r²SCAN+rVV10 run on monoclinic CuGeNiZn2 (P2/m, no. 10) finished: DOS near EF (about ±0.4 eV) = 0.264 states/eV per atom
r2SCAN meta-GGA run on tetragonal PdV2 (P4/nmm, no. 129) finished: DOS near EF (about ±0.4 eV) = 0.895 states/eV per atom, G_VRH = 52.79 GPa, isotropic Young's modulus in the Voigt–Reuss–Hill (VRH) scheme = 145.1 GPa, single-crystal elastic constant C11 = 266.0 GPa, single-crystal elastic constant C12 = 157.2 GPa, single-crystal elastic constant C13 = 159.5 GPa
r2SCAN meta-GGA run on monoclinic C2Fe3P2RuSc2 (Cm, no. 8) finished: DOS near EF (about ±0.4 eV) = 0.499 states/eV per atom, enthalpy of mixing ΔH_mix from the Cmcm end members ScFe2CP and ScRu2CP = 11.87 meV/atom
vdW-DF2 run on tetragonal Hf2Nb2Zn (110) (I4/mmm, no. 139), film thickness 7.0 Å finished: calculated band gap Eg = 0.00 eV
mBEEF run on GdNbO4 (C2/c), Bi substituting for Nb, 1 in 4 finished: total spin moment per cell = 28 μ_B, largest atomic spin magnetic moment = 6.823 μ_B
r2SCAN meta-GGA run on Y2PtAl6Ge4 (R-3m) finished: lattice parameter a = 4.178 angstrom, c-axis lattice parameter = 51.42 angstrom
LC-ωPBE run on orthorhombic ordered Mg0.2Zn0.8O (Immm, no. 71) finished: calculated largest energy gap near the Fermi level = 8.537 eV, calculated occupied-unoccupied gap = 8.537 eV; vs measured: Mg0.2Zn0.8O (alloy, wurtzite, P63mc): optical gap 3.75 eV (film, 300 K, nominal composition, Mg fraction 0.1725 by EDX, Tauc plot of absorption)
r²SCAN+D3(BJ) run on orthorhombic vanadyl dibromide (Immm, no. 71), 2D slab, 2 monolayers finished: ionization energy = 6.65 eV